Computed values

r2SCAN on HSE06 geometries run on bixbyite In2O3 in Ia-3, No. 206, Mg–Mg complex (MgIn–MgIn), charge -1, spin 1/2, on the In site with 6 O at a mean 2.18 Å and the In site with 6 O at a mean 2.19 Å, about C1 symmetry, nucleus: O with 3 In at 2.14 to 2.20 Å and 1 Mg at 2.18 Å, 2.8 Å from the atom with the most spin (remark: this charge is never the stable one) finished: quadrupole coupling eQVzz/h of ¹⁷O = 3.62 MHz, net spin on the atom (in its Voronoi cell) = 0.044 electrons
r2SCAN ΔSCF on r2SCAN+rVV10 geometries run on Ge(100)-p(2×2) (clean, buckled dimers), surface Ge atom (bonded to 3 Ge, and to Cl of the adsorbate; 0.5 Å below the adsorbate-free surface's top heavy atom) beside reacted Si2Cl6 (split into Cl5Si2 (on Ge) and Cl (on Ge)), coverage 0.78 per nm² (remark: its lab check passed, but had no case like this; a 3p hole stands in for the 3d one; other products may be lower) finished: core-level Ge 3d5/2 binding energy (from the vacuum level of the adsorbate-free surface, calibrated to one measured line) = 34.32 eV, core-level Ge 3d5/2 binding-energy shift (relative to the substrate's own line) = 0.52 eV, initial-state part of the Ge 3d5/2 shift (relative to the substrate's own line) = 0.32 eV, final-state (screening) part of the Ge 3d5/2 shift (relative to the substrate's own line) = 0.20 eV
r2SCAN+rVV10 with HSE06 band edges run on wurtzite CdSe in P63mc, No. 186, I atom occupying a Se lattice site (ISe), with the pure elements as reservoirs (remark: not converged with the cell's size; not checked against measurements) finished: formation energy with Fermi level in mid gap = 0.07 eV, most stable charge with Fermi level in mid gap = 1 e
r2SCAN molecular dynamics run on initially bare Al(111), then modified (added F: 4.8 per nm²), recoil ejection of AlF from the surface, kick along the outward normal to the group AlF as a whole with ligands that it shared with its neighbours, which has 8 Al-Al and 1 F-Al bonds to the surface and whose Al lies 4.36 Å below the highest atom, 0.83 nm² cell at 0 K, one trajectory after a recoil of 5.486 eV finished: force pulling the AlF back (at 154.19 fs) = 0.14 eV/Å, force pulling the AlF back (at 190.15 fs) = 0.18 eV/Å, force pulling the AlF back (at 229.38 fs) = 0.25 eV/Å, force pulling the AlF back (at 275.14 fs) = 0.02 eV/Å
HSE06 run on vacant Al site near the boundary between Al2O3 and Al0.25Ga0.75N(0001), 6.0 Å into the Al0.25Ga0.75N from interface 1, the Ga face, (0001), of Al0.25Ga0.75N against Al2O3, at a site bonded to 4 N (remark: one site in one model; this method missed its lab check) finished: isotropic N-14 hyperfine coupling of the atom with the most spin (charge state -1) = 19.3 MHz
r2SCAN run on cubic GaP in F-43m, No. 216, primary knock-on phosphorus atom, bonded to 4 Ga, 144-atom cell at 0 K, kicked about 3° off [-1-1-1], 3° from pointing at a bonded neighbour, on a line that passes 0.1 Å from the Ga atom 2.4 Å ahead, one trajectory after a recoil of 14.3 eV (remark: not checked against measurements) finished: energy stored in the relaxed damage = 6.43 eV
LDA run on antipolar Hf0.5Zr0.5O2, orthorhombic, SG 61 (Pbca), clamped to the polar phase's (101) plane at +3% biaxial strain, in its own lowest orientation, one quasi-random Hf16Zr16O64 cell (remark: not checked against measurements) finished: energy relative to the polar Pca21 film = -9.8 meV per formula unit
ωB97M-V//ωB97X-D3(BJ) run on gas-phase abstraction Co(EtCp)2 + CH3 → Co(cyclo[C(CH2CH2)CHCHCHCH])(EtCp) + CH4 (remark: this method missed its lab check on transition metals' reaction enthalpies; a species has a lower, rearranged form) finished: reaction enthalpy at 298 K = -17.0 kJ/mol, Gibbs energy of reaction at 100 °C and 1 bar = -18.5 kJ/mol, Gibbs energy of reaction at 200 °C and 1 bar = -18.8 kJ/mol, Gibbs energy of reaction at 300 °C and 1 bar = -19.1 kJ/mol, Gibbs energy of reaction at 400 °C and 1 bar = -19.5 kJ/mol
ωB97X-D3(BJ) run on reactant complex of the gas-phase ligand exchange Cu(dmap)2 + Al(CH3)3 → Cu(dmap)(CH3) + Al(dmap)(CH3)2, doublet; dmap: 1-dimethylamino-2-propoxide finished: Cu-O distance (bond that the reaction breaks) = 1.96 Å, Cu-O Mayer bond order (bond that the reaction breaks) = 0.91, Al-C distance (bond that the reaction breaks) = 2.02 Å, Al-C Mayer bond order (bond that the reaction breaks) = 0.94, Cu-C distance (bond that the reaction forms) = 2.67 Å, Cu-C Mayer bond order (bond that the reaction forms) = 0.14
optB88-vdW//rev-vdW-DF2 run on elementary step Ni(CH2CHCH2)2* → Ni(CH2CHCH2)(CH2CCH2)* + H* on the Si termination of NiSi2(111) at 7.8 nm⁻² Cl precoverage, 1.15 nm² cell (remark: the same calculation in rev-vdW-DF2 missed its lab check on clean surfaces' barriers; the surface itself rearranges; the layer rearranges into a higher form than its reference, and a lower one may exist) finished: energy of the transition state relative to the gas-phase reactant = 1.82 eV
r2SCAN+rVV10 run on (101)-oriented alpha-cristobalite SiO2 with 4.9 Q3 Si-OH surface sites per nm², loss peak (mostly the antisymmetric C-H stretch of CH3 bonded to Si) in the infrared difference spectrum (after less before, reacting groups only, field normal to the surface, 20 cm-1 line width) of the step O-SiMe3* + ZrCp(NMe2)3 → O-Zr(C5H5)(NMe2)2* + SiMe3(NMe2) (earlier: SiMe3(NMe2) binds at O-H and loses NMe2 as HNMe2), 1.6 nm² cell (remark: such values missed their lab check in r2SCAN+rVV10; the product may have lower forms) finished: harmonic wavenumber = 3096 cm-1
one-shot HSE06 on r2SCAN+rVV10 orbitals and geometries run on a free-standing (101) film of 6 cation layers cut from anatase (I41/amd) TiO2, 2×1 cell, bare, doped with 1 Mg for Ti and 1 O vacancy per 39 Å² cell, dopants in the second cation layer (remark: not checked against measurements; the k-mesh can miss a band edge) finished: ionisation energy (face near the dopants) = 7.96 eV, ionisation energy (far face) = 8.34 eV
transition-state theory on HSE06//r2SCAN+rVV10 with r2SCAN+rVV10's prefactor run on a single Rh adatom on monolayer 1T-PtS2 (remark: the same calculation in r2SCAN+rVV10 missed its lab check on barriers) finished: rate per path of hopping in the easiest direction (25 °C) = 4.8e+09 s⁻¹, rate per path of hopping in the easiest direction (100 °C) = 1.9e+10 s⁻¹, rate per path of hopping in the easiest direction (250 °C) = 9.5e+10 s⁻¹, rate per path of hopping in the easiest direction (400 °C) = 2.3e+11 s⁻¹
r2SCAN+rVV10 run on α-In2Se3-type GaInSe3 monolayer ordered Se-Ga-Se-In-Se upward, relaxed from a polar start, fourfold metal below and sixfold above (remark: not checked against measurements) finished: valence band maximum relative to the vacuum above (at 0.21 of the way from Γ to M) = -6.520 eV, conduction band minimum relative to the vacuum above (at Γ) = -5.702 eV
HSE06 on r2SCAN geometries run on amorphous InGaO_x (In/Ga = 2/1), O atom (neighbours In at 2.16 Å (which has 5 O), In at 2.18 Å (4 O), In at 2.27 Å (5 O), In at 2.30 Å (6 O); 2.48 Å from the defect) at an O vacancy holding one H (charge +1; as H on metal; the missing O was bonded to 2 In and 1 Ga; nearest metals In at 1.9 Å, Ga at 2.0 Å, In at 2.5 Å, In at 3.4 Å and In at 3.4 Å) (remark: such values missed their lab check; a learned potential made the glass) finished: quadrupole coupling C_Q of ¹⁷O = -1.95 MHz, field-gradient asymmetry η = 0.58
r2SCAN with semicore states run on amorphous indium gallium zinc oxide with an atomic ratio of In:Ga:Zn = 3:1:1, In atom (bonded to 6 O at 2.09 to 2.27 Å), defect-free, quenched sample 5 (remark: such values missed their lab check, which had only other elements; a learned potential made the glass) finished: quadrupole coupling C_Q of ¹¹⁵In = -236 MHz